We ran DD-PBE0 on InAl5P2As4 (P3m1) and found that its calculated direct gap E_g,dir is 1.808 eV and its 50th-percentile optical transition energy is 5.001 eV.